* copper aluminum telluride (R3̄m, No. 166), point defect Zn(Cu), 1 of 7 replaced: DFT (PBEsol) density of states within about 0.4 eV of the Fermi level 0.353 states/eV per atom
* Al₆CuRu₅ (Cmmm, No. 65), neutral point defect Va(Al) (next to 6 Al and 8 Ru), 24 atoms per supercell: DFT (PBEsol) density of states within about 0.4 eV of the Fermi level 0.667 states/eV per atom
* Fe3Sn (Fm-3m), In substituting for Sn, 1 in 8: DFT (PBEsol) density of states within about 0.4 eV of the Fermi level 0.898 states/eV per atom, spin polarisation near the Fermi level -39.03 %, net spin moment of the cell 50.03 μB, largest spin moment on one atom 2.545 μB
* ordered Zr₀.₇₅Ti₀.₂₅N (P4/mmm, No. 123), point defect Pb(Zr) (site 1 of 2), (001)-oriented, in-plane biaxial strain of +0.75%, 1 of 12 sites doped: PW91 density of states within about 0.4 eV of the Fermi level 0.384 states/eV per atom
* Pt₄S₂Se₃Te₃ (P3m1, No. 156), point defect As(Te) (site 2 of 3), 1 of 9 replaced: PBE+D3(BJ) density of states within about 0.4 eV of the Fermi level 0.299 states/eV per atom
* Si₈TaW₃ (Pmmm, No. 47): r2SCAN meta-GGA density of states within about 0.4 eV of the Fermi level 0.195 states/eV per atom
* AlC₂CuMn₆ (P4/mmm, No. 123), point defect Li(Mn) (site 1 of 3), 1 of 24 replaced: r2SCAN meta-GGA density of states within about 0.4 eV of the Fermi level 0.537 states/eV per atom, spin polarisation near the Fermi level -27.24 %, net spin moment of the cell 57.3 μB, largest spin moment on one atom 2.711 μB
* HfNbSi₈W₄Zr₂ (Pm, No. 6): DFT (PBEsol) density of states within about 0.4 eV of the Fermi level 0.513 states/eV per atom, energy of mixing from HfW2ZrSi4 and NbW2ZrSi4 in the Pm structure 0.895 meV/atom
* CoFe₃Ni₂Sn₆ (Cmmm, No. 65): DFT-LDA density of states within about 0.4 eV of the Fermi level 0.825 states/eV per atom, spin polarisation near the Fermi level -21.53 %, largest spin moment on one atom 1.835 μB
* BiCu (P6₃/mmc, No. 194), neutral point defect Va(Bi), 32 atoms per supercell: r2SCAN meta-GGA (remark: doubtful) density of states within about 0.4 eV of the Fermi level 0.385 states/eV per atom
* tantalum mononitride (P6₃/mmc, No. 194): DFT (PBEsol) density of states within about 0.4 eV of the Fermi level 0.244 states/eV per atom
* MgZn2-type Re₂Zr, neutral point defect Va(Re) (site 2 of 2), 36 atoms per supercell: DFT (PBEsol) density of states within about 0.4 eV of the Fermi level 0.933 states/eV per atom
* CrMoN₄W₂ (Cm, No. 8): PBE+rVV10L density of states within about 0.4 eV of the Fermi level 0.563 states/eV per atom, spin polarisation near the Fermi level 17.12 %, largest spin moment on one atom 1.409 μB
* ordered NiP₀.₅As₀.₅ (P3m1, No. 156), neutral point defect Va(P), 36 atoms per supercell: DFT-LDA density of states within about 0.4 eV of the Fermi level 0.489 states/eV per atom
* hexagonal close-packed aluminum, point defect Mn(Al), 1 of 48 replaced: DFT-LDA density of states within about 0.4 eV of the Fermi level 0.432 states/eV per atom, spin polarisation near the Fermi level -4.12 %, net spin moment of the cell 1.935 μB, largest spin moment on one atom 2.038 μB
* body-centered cubic vanadium: DFT (PBE) density of states within about 0.4 eV of the Fermi level 1.633 states/eV per atom, Drude plasma energy (mean over directions) 8.070 eV, resistivity times mean free path, ρλ (mean over directions) 3.500 10⁻¹⁶ Ω m² [lab value: plasma energy = 4.92 eV (from infrared Drude fit, optical)]
* Cu₂H (C2/m, No. 12), neutral point defect Bᵢ, 36 atoms per supercell: r2SCAN+D3(BJ)-ATM density of states within about 0.4 eV of the Fermi level 0.163 states/eV per atom
* C₃Ge₂Pb (P3m1, No. 156), neutral point defect Va(C) (site 2 of 3), 24 atoms per supercell: r2SCAN meta-GGA density of states within about 0.4 eV of the Fermi level 0.202 states/eV per atom
* W2ReS5Se, sheet: DFT-LDA (remark: doubtful) density of states within about 0.4 eV of the Fermi level 0.393 states/eV per atom
* AsGaMo (Fmm2, No. 42), +0.8% biaxial strain in the (110) plane: rev-vdW-DF2 density of states within about 0.4 eV of the Fermi level 0.279 states/eV per atom
* S₂Se₂VW (P3m1, No. 156), point defect Bi(W), 1 of 4 replaced: DFT-LDA density of states within about 0.4 eV of the Fermi level 0.563 states/eV per atom, spin polarisation near the Fermi level -9.96 %, net spin moment of the cell 1.909 μB, largest spin moment on one atom 0.493 μB
* ordered Ta₀.₇₅Nb₀.₂₅S₂ (Pmm2, No. 25), point defect Cl(S) (site 1 of 4), 1 of 16 replaced: PBE+D3(BJ) density of states within about 0.4 eV of the Fermi level 0.551 states/eV per atom
* Se₄TaW, point defect Fe(Ta) in a sheet, 1 of 6 replaced: r2SCAN meta-GGA (remark: doubtful) density of states within about 0.4 eV of the Fermi level 0.271 states/eV per atom, spin polarisation near the Fermi level -21.69 %
* Mo₂Te₈TiW (Cm, No. 8), neutral point defect Wᵢ, 24 atoms per supercell: optB88-vdW density of states within about 0.4 eV of the Fermi level 0.262 states/eV per atom